HfRhCu$_2$(1 1 2) (I4/mmm, No. 139) by r2SCAN+rVV10 → surface energy γ 2.2 J m-2
YMg4Cu (Cmmm) by DFT (r2SCAN) → volume per atom 22 Å^3/atom
ordered Cd$_{0.25}$Zn$_{0.75}$Se(1 1 0) (P-43m, No. 215) by band alignment in G0W0 (on r2SCAN's bands) → ionization energy (G0W0) 6.85 eV, EA (G0W0, most stable surface) 4.43 eV
Ir$_2$Ge$_3$ (P6$_3$/mmc, No. 194) by DFT (r2SCAN) → formation energy from the elements -0.2 eV/atom
Ir$_3$Si$_2$ (P-3m1, No. 164), temperature: 1600 by PET-MAD → difference between the highest and lowest coefficients of linear thermal expansion along the lattice axes over 300–1600 K, from molecular dynamics with a universal machine-learning interatomic potential 2.3 ×10⁻⁶ K⁻¹
KAgZrS$_3$ (Cmcm, No. 63), point defect V$_\text{S}^{×}$ by r2SCAN+rVV10 → vacancy-induced change in total magnetic moment 0.00 Bohr magnetons
chalcopyrite BeSnP$_2$ by hybrid DFT (HSE06) → calculated direct gap E$_g$^dir 1.77 eV
Rb4CdCl6 (R-3c) by r2SCAN+rVV10 → B$_0$ 20 GPa
VMnGa$_5$(2 1 0) (Cmmm, No. 65) by DFT (r2SCAN) (remark: perhaps lowered by a distortion) → surface energy γ 1.2 J m-2
BaV$_8$O$_{16}$ (P-1, No. 2) by r2SCAN+U → calculated E$_{gap}$ 0.2 eV
NiB (Cmcm, No. 63) by DFT (r2SCAN) → B$_0$ 278 GPa
TlV2SbO8 (Pnma) by HSE06, of the electrons alone, at long wavelengths → n$_{max}$ − n$_{min}$ 0.029, refr. index 1.893